DFT results

r²SCAN+rVV10 with HSE06 band edges run on film of tetragonal Ba₃In₂O₆(001) on cubic CsF(100) finished: E_v(Ba₃In₂O₆) - E_v(CsF) = 2.73 eV, E_c(Ba₃In₂O₆) - E_c(CsF) = -2.50 eV
r²SCAN+rVV10 with HSE06 band edges run on Cccm SrGa2Te4(010) on P63mc InN(10-10) finished: E_v(SrGa₂Te₄) - E_v(InN) = 0.554 eV, E_c(SrGa₂Te₄) - E_c(InN) = 0.716 eV
r²SCAN+rVV10 run on phosphorene/ZrNCl vdW heterojunction finished: interface binding energy = 14.2 meV/Å², interlayer distance = 3.48 Å, interface dipole barrier = 0.0889 eV
DFT-r2SCAN run on Au₅Pd₆As [Immm, #71] finished: cell volume per atom = 16.2 Å^3/atom
r²SCAN+rVV10 with HSE06 band edges run on film of tetragonal InGaAs₂(001) [zincblende (100)] on tetragonal ZnSiAs₂(101) finished: E_v(InGaAs₂) - E_v(ZnSiAs₂) = 0.133 eV, E_c(InGaAs₂) - E_c(ZnSiAs₂) = -1.00 eV
r²SCAN+rVV10 with HSE06 band edges run on film of cubic AlAs(110) on cubic Ca₃BiN(110) finished: E_v(AlAs) - E_v(Ca₃BiN) = -1.91 eV, E_c(AlAs) - E_c(Ca₃BiN) = -0.634 eV
r²SCAN+rVV10 with HSE06 band edges run on R-3m RbLuS2(0001) on P4/nmm BaHfN2(001) finished: E_v(RbLuS₂) - E_v(BaHfN₂) = -0.355 eV, E_c(RbLuS₂) - E_c(BaHfN₂) = 0.735 eV
DFT-r2SCAN run on EuSi2 on Si(001) finished: γ_int = 1.22 J/m2
DFT-r2SCAN run on Al₂Si₂O₇ [C2/c, #15] finished: formation energy per atom = -3.15 eV per atom; vs measured: Al2Si2O7 (metakaolinite): formation enthalpy = -792.7 kcal/mol, or -3.125 eV/atom (298 K)
r²SCAN+rVV10 run on monolayer Bi₂Te₃ in contact with Cu(111) finished: unrelaxed interfacial cleavage energy = 1.14 J/m2, interlayer distance = 2.29 Å, WF of the contact = 4.94 eV, change in vacuum level upon adsorption of the 2D material = -0.629 eV
r²SCAN+rVV10 with HSE06 band edges run on film of cubic CaS(100) on cubic Na₃OCl(100) finished: E_v(CaS) - E_v(Na₃OCl) = 0.925 eV, E_c(CaS) - E_c(Na₃OCl) = 0.659 eV
r²SCAN+rVV10 with HSE06 band edges run on film of monoclinic GdNbO₄(010) on monoclinic Nb₂O₅(111) (remark: 4f levels left out) finished: E_v(GdNbO₄) - E_v(Nb₂O₅) = -0.133 eV, E_c(GdNbO₄) - E_c(Nb₂O₅) = 0.947 eV